- gas-phase reaction [GaCl2(NMe2)]2 → 2 GaCl2(NMe2): a collision-limit estimate on r²SCAN-D4//PBE0-D3(BJ) (remark: not checked against measurements) upper-bound log10 k(p→∞) at 200 °C, with k in s⁻¹ -5.0, upper-bound log10 k(p→∞) at 300 °C, with k in s⁻¹ -0.6, upper-bound log10 k(p→∞) at 400 °C, with k in s⁻¹ 2.5
- the gas-phase reaction WCl5(OtBu) → WCl5 + OtBu: a collision-limit estimate on ωB97M-V//PBE0-D3(BJ) (remark: not checked against measurements; unsure, as CCSD(T) disagrees; spin-orbit coupling is treated only roughly) upper-bound log10 k(p→∞) at 200 °C, with k in s⁻¹ -9.3, upper-bound log10 k(p→∞) at 300 °C, with k in s⁻¹ -4.3, upper-bound log10 k(p→∞) at 400 °C, with k in s⁻¹ -0.7
- gas-phase reaction Mo(C2Me2)(CO)5 → Mo(CO)5 + butyne, C2Me2: 2-butyne, butyne: 2-butyne: a collision-limit estimate on ωB97M(2)//PBE0-D3(BJ) (remark: not checked against measurements) upper-bound log10 k(p→∞) at 200 °C, with k in s⁻¹ 5.3, upper-bound log10 k(p→∞) at 300 °C, with k in s⁻¹ 7.5, upper-bound log10 k(p→∞) at 400 °C, with k in s⁻¹ 9.1
- gas-phase reaction RuCpMe(CO)2 → RuMe(CO)2 + Cp: a collision-limit estimate on ωB97M-V//PBE0-D3(BJ) (remark: not checked against measurements; unsure, as CCSD(T) disagrees) upper-bound log10 k(p→∞) at 200 °C, with k in s⁻¹ -24.2, upper-bound log10 k(p→∞) at 300 °C, with k in s⁻¹ -16.3, upper-bound log10 k(p→∞) at 400 °C, with k in s⁻¹ -10.7
- gas-phase reaction ZnMe(SiH3) → Zn(SiH3) + Me: a collision-limit estimate on PBE0-D3(BJ) (remark: not checked against measurements) upper-bound log10 k(p→∞) at 200 °C, with k in s⁻¹ -13.8, upper-bound log10 k(p→∞) at 300 °C, with k in s⁻¹ -8.3, upper-bound log10 k(p→∞) at 400 °C, with k in s⁻¹ -4.4
- the gas-phase reaction SnH2Me2 → SnH2Me + Me: a collision-limit estimate on ωB97M-V//PBE0-D3(BJ) (remark: not checked against measurements) upper-bound log10 k(p→∞) at 200 °C, with k in s⁻¹ -13.6, upper-bound log10 k(p→∞) at 300 °C, with k in s⁻¹ -8.0, upper-bound log10 k(p→∞) at 400 °C, with k in s⁻¹ -4.1
- gas-phase reaction HfCl3(SMe) → HfCl3 + SMe: a collision-limit estimate on ωB97M(2)//PBE0-D3(BJ) (remark: not checked against measurements) upper-bound log10 k(p→∞) at 200 °C, with k in s⁻¹ -23.1, upper-bound log10 k(p→∞) at 300 °C, with k in s⁻¹ -15.9, upper-bound log10 k(p→∞) at 400 °C, with k in s⁻¹ -10.8
- gas-phase reaction Sn(dmae)2 → Sn(dmae) + dmae, dmae: 2-dimethylaminoethoxo: a collision-limit estimate on ωB97M(2)//PBE0-D3(BJ) (remark: not checked against measurements) upper-bound log10 k(p→∞) at 200 °C, with k in s⁻¹ -22.9, upper-bound log10 k(p→∞) at 300 °C, with k in s⁻¹ -15.1, upper-bound log10 k(p→∞) at 400 °C, with k in s⁻¹ -9.7
- gas-phase reaction [Sn(NMe2)2]2 → 2 Sn(NMe2)2: a collision-limit estimate on CCSD(T)//PBE0-D3(BJ) (remark: not checked against measurements) upper-bound log10 k(p→∞) at 200 °C, with k in s⁻¹ 4.7, upper-bound log10 k(p→∞) at 300 °C, with k in s⁻¹ 7.3, upper-bound log10 k(p→∞) at 400 °C, with k in s⁻¹ 9.2
- gas-phase reaction [ZnCl(NEtMe)]2 → 2 ZnCl(NEtMe): a collision-limit estimate on ωB97M(2)//PBE0-D3(BJ) (remark: not checked against measurements) upper-bound log10 k(p→∞) at 200 °C, with k in s⁻¹ 0.2, upper-bound log10 k(p→∞) at 300 °C, with k in s⁻¹ 3.8, upper-bound log10 k(p→∞) at 400 °C, with k in s⁻¹ 6.2
- gas-phase reaction Ga(allyl)Me2 → GaMe2 + allyl: a collision-limit estimate on CCSD(T)//PBE0-D3(BJ) (remark: not checked against measurements; the program warned about an electronic state) upper-bound log10 k(p→∞) at 200 °C, with k in s⁻¹ -10.2, upper-bound log10 k(p→∞) at 300 °C, with k in s⁻¹ -5.2, upper-bound log10 k(p→∞) at 400 °C, with k in s⁻¹ -1.7
- gas-phase reaction TaCl5(SMe2) → TaCl5 + Me2S: a collision-limit estimate on ωB97M(2)//PBE0-D3(BJ) (remark: not checked against measurements) upper-bound log10 k(p→∞) at 200 °C, with k in s⁻¹ 7.8, upper-bound log10 k(p→∞) at 300 °C, with k in s⁻¹ 9.6, upper-bound log10 k(p→∞) at 400 °C, with k in s⁻¹ 10.8
- gas-phase reaction ScF → Sc + F: a collision-limit estimate on ωB97M-V//PBE0-D3(BJ) (remark: not checked against measurements; spin-contaminated; a ground state's spin is unsure) upper-bound log10 k(p→∞) at 200 °C, with k in s⁻¹ -49.4, upper-bound log10 k(p→∞) at 300 °C, with k in s⁻¹ -38.0, upper-bound log10 k(p→∞) at 400 °C, with k in s⁻¹ -30.0
- gas-phase reaction Si(NMe2)3(OEt) → Si(NMe2)2(OEt) + NMe2: a collision-limit estimate on ωB97M(2)//PBE0-D3(BJ) (remark: not checked against measurements) upper-bound log10 k(p→∞) at 200 °C, with k in s⁻¹ -26.2, upper-bound log10 k(p→∞) at 300 °C, with k in s⁻¹ -18.0, upper-bound log10 k(p→∞) at 400 °C, with k in s⁻¹ -12.3
- gas-phase reaction InHMe2 → InHMe + Me: a collision-limit estimate on CCSD(T)//PBE0-D3(BJ) (remark: not checked against measurements) upper-bound log10 k(p→∞) at 200 °C, with k in s⁻¹ -11.5, upper-bound log10 k(p→∞) at 300 °C, with k in s⁻¹ -6.4, upper-bound log10 k(p→∞) at 400 °C, with k in s⁻¹ -2.7
- gas-phase reaction SnCl2(NMe3) → SnCl2 + NMe3: a collision-limit estimate on ωB97M(2)//PBE0-D3(BJ) (remark: not checked against measurements) upper-bound log10 k(p→∞) at 200 °C, with k in s⁻¹ 5.8, upper-bound log10 k(p→∞) at 300 °C, with k in s⁻¹ 7.9, upper-bound log10 k(p→∞) at 400 °C, with k in s⁻¹ 9.5
- gas-phase reaction Mo(CO)5(PMe3) → Mo(CO)4(PMe3) + CO: a collision-limit estimate on PBE0-D3(BJ) (remark: not checked against measurements) upper-bound log10 k(p→∞) at 200 °C, with k in s⁻¹ -1.9, upper-bound log10 k(p→∞) at 300 °C, with k in s⁻¹ 1.5, upper-bound log10 k(p→∞) at 400 °C, with k in s⁻¹ 3.9
- gas-phase reaction SnMe3I → SnMe3 + I: a collision-limit estimate on CCSD(T)//PBE0-D3(BJ) (remark: not checked against measurements) upper-bound log10 k(p→∞) at 200 °C, with k in s⁻¹ -16.2, upper-bound log10 k(p→∞) at 300 °C, with k in s⁻¹ -10.5, upper-bound log10 k(p→∞) at 400 °C, with k in s⁻¹ -6.5
- gas-phase reaction AuCl(NCMe) → AuCl + MeCN, NCMe: acetonitrile: a collision-limit estimate on ωB97M(2)//PBE0-D3(BJ) (remark: not checked against measurements) upper-bound log10 k(p→∞) at 200 °C, with k in s⁻¹ -2.2, upper-bound log10 k(p→∞) at 300 °C, with k in s⁻¹ 1.3, upper-bound log10 k(p→∞) at 400 °C, with k in s⁻¹ 3.7
- gas-phase reaction WCl5(OH2) → WCl5 + H2O: a collision-limit estimate on r²SCAN-D4//PBE0-D3(BJ) (remark: not checked against measurements; spin-orbit coupling is treated only roughly) upper-bound log10 k(p→∞) at 200 °C, with k in s⁻¹ 9.6, upper-bound log10 k(p→∞) at 300 °C, with k in s⁻¹ 10.7, upper-bound log10 k(p→∞) at 400 °C, with k in s⁻¹ 11.5
- the gas-phase reaction Zr(OMe)3(OtBu) → Zr(OMe)2(OtBu) + OMe: a collision-limit estimate on ωB97M(2)//PBE0-D3(BJ) (remark: not checked against measurements) upper-bound log10 k(p→∞) at 200 °C, with k in s⁻¹ -31.9, upper-bound log10 k(p→∞) at 300 °C, with k in s⁻¹ -22.8, upper-bound log10 k(p→∞) at 400 °C, with k in s⁻¹ -16.4
- the gas-phase reaction AsCl2(OH) → AsCl2 + OH: a collision-limit estimate on r²SCAN-D4//PBE0-D3(BJ) (remark: not checked against measurements) upper-bound log10 k(p→∞) at 200 °C, with k in s⁻¹ -20.2, upper-bound log10 k(p→∞) at 300 °C, with k in s⁻¹ -13.6, upper-bound log10 k(p→∞) at 400 °C, with k in s⁻¹ -8.9
- gas-phase reaction SnH3(NHtBu) → SnH3 + NHtBu: a collision-limit estimate on PBE0-D3(BJ) (remark: not checked against measurements) upper-bound log10 k(p→∞) at 200 °C, with k in s⁻¹ -11.1, upper-bound log10 k(p→∞) at 300 °C, with k in s⁻¹ -5.9, upper-bound log10 k(p→∞) at 400 °C, with k in s⁻¹ -2.3
- gas-phase reaction ZnH(NEtMe) → Zn(NEtMe) + H: a collision-limit estimate on CCSD(T)//PBE0-D3(BJ) (remark: not checked against measurements) upper-bound log10 k(p→∞) at 200 °C, with k in s⁻¹ -21.9, upper-bound log10 k(p→∞) at 300 °C, with k in s⁻¹ -15.1, upper-bound log10 k(p→∞) at 400 °C, with k in s⁻¹ -10.3